DFT results

Q: What does r²SCAN give for the (101) surface of CoIr4 (I4/m)?
A: The work function is 4.93 eV.

Task: estimate the r²SCAN result for the La3In2(001) surface (Immm).
Answer: work function 2.27 eV

Task: estimate the r²SCAN result for the (10-12) surface of PbY4N3 (P63/mmc).
Answer: work function 2.89 eV

Q: What does r²SCAN give for the MnIr2(110) surface (Cmcm)?
A: The work function is 4.34 eV.

Q: What does PBEsol give for the Ti3Cu2O(100) surface (P4132)?
A: The work function is 3.89 eV.

Task: estimate the RPBE result for the Sn4Se4Br(100) surface (I4/m).
Answer: work function 4.76 eV

Task: estimate the r²SCAN result for the Sc3Ni2Al4(310) surface (Cmcm).
Answer: work function 3.53 eV

Task: estimate the r²SCAN result for the (103) surface of Sc3P2S (Immm).
Answer: work function 3.40 eV